Simulation summary

1. ZrTi2WN2 (space group No. 38): DFT (PBEsol) electronic density of states near the Fermi level (within about 0.2 eV) 0.552 states/eV per atom
2. LiNbO3-type MgTiO3 (space group No. 161), Ir incorporated on the Mg sublattice, 1 in 8: DFT-LDA (remark: doubtful) net μ_spin per cell 0.494 μB, maximum local spin moment 0.061 μB
3. ordered Sn0.6Ge0.4 (space group No. 5): r2SCAN meta-GGA a-axis lattice constant 6.216 Å, lattice parameter b 31.16 Å, c-axis lattice parameter 4.395 Å
4. V3WMn4 (space group No. 47), Ni incorporated on the Mn sublattice (next to 6 Mn, 6 V and 2 W), 1 in 16: r2SCAN meta-GGA a-axis lattice constant 2.888 Å, lattice parameter b 4.096 Å, c-axis lattice parameter 8.172 Å, average bond length at the dopant site (14 nearest neighbors) 2.682 Å, per-atom volume change ΔV/V0 0.136 %